{"compound": "amorphous InGaZnO4", "system": "O atom (neighbours Ga at 1.88 Å (which has 4 O), Zn at 1.94 Å (4 O), In at 2.09 Å (4 O), Zn at 2.44 Å (5 O); 3.27 Å from the defect) at interstitial H (charge -1; as H on metal; nearest metals In at 1.8 Å, In at 2.0 Å, Ga at 2.7 Å, Zn at 2.7 Å and Zn at 3.0 Å)", "method": "DFT-r2SCAN", "remark": "such values missed their lab check; a learned potential made the glass; usually not the lowest form at this charge; includes a lasting rearrangement of the glass", "¹⁷O NMR quadrupolar coupling parameter C_Q [MHz]": 4.74, "electric-field-gradient (EFG) asymmetry η": 0.13}